First-principles data

When ordered Mg$_{0.5}$Cd$_{0.5}$Se$_{0.25}$Te$_{0.75}$ (Amm2) is calculated with DFT-PBEsol, the calculated band-gap energy is 1.0 eV.
Experimentally, Cs3PdF5 (P4/mbm) has a = 7.848, c = 6.688 Å (tetragonal, single crystal). We ran DFT-r2SCAN on Cs$_{3}$PdF$_{5}$ (P4/mbm) and found that its lattice parameter a is 7.864 Å, its c lattice constant is 6.657 Å, its mass density is 4.842 g/cm^3 and its mean nearest-neighbour distance is 2.430 Å.
When WSTe (R3m) is calculated with GW (G0W0 from PBE), the calculated band-gap energy is 0.8 eV.
When Si$_{2}$GeO$_{6}$ (C222) (-1% (100) biaxial strain) is calculated with DFT-PBEsol, the calculated band-gap energy is 4.7 eV.